Computed values

revTPSS predicts that half-Heusler MnNiSb [F-43m] has a magnetization M of 1.33 Bohr magnetons per atom. In experiments on MnNiSb (F-43m), the saturation moment per atom is 1.4 μB (ground state). HSE06 with spin-orbit coupling gives GaF3 [R-3c] (on the r2SCAN structure) a calculated band gap of 7.75 eV. When GaF3 (R-3c) is measured, the band gap is 9.8 eV.